According to r2SCAN meta-GGA, Pd₁₂In₃Sn (P4/mmm, tetragonal) has a mean Bader charge (Pd) of -0.29 e, a mean Bader charge (In) of 0.85 e and a mean Bader charge (Sn) of 0.89 e.

According to r²SCAN+rVV10, Tl₆HgBr₈ (R-3, rhombohedral) has a mean electron effective mass of 0.82 m_e.

At the GW (G0W0@r²SCAN) level, PdAuF5 (P-1) shows a calculated least direct gap of 1.77 eV, a quasiparticle weight at valence top of 0.63 and a quasiparticle weight at conduction bottom of 0.65.

According to r2SCAN meta-GGA, La₃Ni₂In₃ (P-62m, hexagonal) has an electrons per atom (filled shells, La 5d) of 2.3, a band centre from the Fermi level (filled shells, La 5d) of -1.97 eV, an electrons per atom (filled shells, La 4f) of 0.2, a band centre from the Fermi level (filled shells, La 4f) of -1.14 eV, an electrons per atom (filled shells, Ni 3d) of 8.9 and a band centre from the Fermi level (filled shells, Ni 3d) of -1.57 eV.

According to r2SCAN meta-GGA, CoIrGaAl (F-43m) has a largest spin moment within a sphere of 1.09 μB.

According to r²SCAN+U+rVV10, K₃Na₃VCl₈ (R-3m, rhombohedral) has an electron density of states mass of 2.1 m_e, an effective density of conduction states at 300 K of 7.5e+19 per cm³, a distance to the next conduction band of its spin of 0.24 eV, a distance to the conduction bottom of the other spin of 0.26 eV, a hole mass of 33 m_e and a hole density of states mass of 18 m_e.

At the r2SCAN meta-GGA level, Ba₁₃Au₂ (P-1, triclinic) shows a formation energy of -0.2 eV/atom.

According to r2SCAN meta-GGA, SrCaSmBiO₆ (P-1, triclinic) has a nearest neighbours (Bi–O) of 2.09 Å, a nearest neighbours (Sm–O) of 2.28 Å, a nearest neighbours (Ca–O) of 2.34 Å and a nearest neighbours (Sr–O) of 2.49 Å.